Simulation summary

formula  system  functional  remark  screening electrons gained by the adsorbate with the core hole (Bader count, which overstates charge transfer)
(0001)-oriented α-Al₂O₃ with its surface hydroxylated to 15.3 bridging OH per nm²  Si atom (in ClHSi; bonded to H and Cl, and to 2 O of the surface) of the adsorbed product of the step O-H* + O-SiHCl2* → (O)2SiHCl* + HCl (earlier: SiHCl3 binds at O-H and loses Cl as HCl), θ = 0.73 nm⁻²  r²SCAN on r²SCAN+rVV10 geometries  the product may have lower forms  0.53